compound & space group & system & functional & remark & result \\
\hline
D019 Ti$_3$In & P6$_3$/mmc, #194 & - & r2SCAN & - & formation energy per atom -0.2 eV atom⁻¹ \\
bismuth orthoniobate (BiNbO$_4$) & C2/c, #15 & - & r2SCAN+rVV10 & - & net magnetic moment μ 0.0 μB per atom \\
YPdGa2 & Cmcm & - & r2SCAN & - & ρ 7.58 g/cc; E$_{compound}$ − E$_{competing}$ phases -22 meV atom⁻¹; cohesive energy of the solid 4.33 eV atom⁻¹; DOS(E$_F$) 0.38 per eV per atom \\
PtGa & P6/mmm, #191 & - & r2SCAN & - & net magnetic moment μ 0.0 μB per atom \\
HfTa3Fe5Sb4 & R3m & - & r2SCAN & - & bulk modulus B 168 GPa \\
CdAlSbTe & R3m & - & r2SCAN+rVV10 & - & net magnetic moment μ 0.0 μB per atom \\
K4RuF6 & R-3c & - & r2SCAN & - & modulus of rigidity 20 GPa; Young's modulus 50 GPa \\
MgNiO$_2$ & R$\bar{3}$m, #166 & temperature: 300 & Boltzmann equation in r2SCAN+U+rVV10 & without scattering by spins & orientation-averaged phonon thermal conductivity at 300 K calculated with vdW-corrected r²SCAN+U 26.8 W/(m K); lattice thermal conductivity along the least conductive direction at 300 K (BTE, r2SCAN+U) 24.31 W/(m K); ratio of maximum to minimum directional lattice thermal conductivity at 300 K from the Boltzmann transport equation with r2SCAN+U 1.15 \\